DFT results

compound & system & theory & remark & total binding energy of the two coadsorbed reactants relative to the free molecules and surface (negative if bound) [eV] \\
\hline
amorphous Si3N4 with 4.3 NH2 and 4.3 NH per nm² & etch step (*N)2SiF2 + HF(g) + HF(g) → (*N)SiF3 + *NH + HF(g) (HF breaking the Si-N back bond, with a second HF as the proton's relay; once the site has reacted with 1 HF), at the Si that starts bonded to F at 1.59, F at 1.61, N at 1.73 and N at 1.75 Å, whose 1.73 Å bond breaks, 1.16 nm² cell & RPBE//r²SCAN+rVV10 & not checked against measurements; a proton is already shared or passed in the adsorbed state; one patch of a glass that a learned potential made; one site of one small amorphous model; the surface is metastable, as it has a lower form & -0.89 \\
TMS-functionalized amorphous SiO$_{2}$ with 2.1 O-TMS groups/nm² and 2.1 OH groups/nm² & etch step (*O)3Si(OSi(CH3)3) + HF(g) + HF(g) → (*O)3SiF + HF(g) + Si(CH3)3(OH)(g) (HF replacing OSi(CH3)3, with a second HF as the proton's relay), scission of the 1.59 Å bond at the Si with starting Si-O bonds of 1.59, 1.61, 1.65 and 1.65 Å, in-plane cell area 1.45 nm² & RPBE//r²SCAN+rVV10 & not checked against measurements; one patch of a glass that a learned potential made; one site of one small amorphous model & -0.04 \\